First-principles data

the AbC BcA-stacked HfSSe/HfSe₂ heterobilayer with HfSSe on top, ordered S-Hf-Se from the bottom (sites labeled bottom to top, uppercase for anions and lowercase for cations, strained to the same lattice parameter) was studied in HSE06-D3(BJ) on r2SCAN+rVV10 geometries (remark: not checked against measurements; sensitive to the layer spacing, which this method didn't relax), where its stacking energy relative to AbC AbC equals 33.19 meV per unit cell.